Calculated properties

PET-OMat-S (machine-learned potential) gives Ta3VO10 (Pm) (-3% uniaxial strain along [010]) an energy relative to the unstrained structure of 8.869 meV/atom and a uniaxial tensile stress (negative in compression) of -6.806 GPa.
SevenNet-l3i5 (machine-learned potential) predicts that plumbous oxide (Cmce) (remark: doubtful: it includes the strain energy of another functional's geometry) has a ΔE_f of -1.07 eV/atom. When PbO (red tetragonal, P4/nmm) is measured, the formation enthalpy is -219.1 kJ/mol, or -1.135 eV/atom.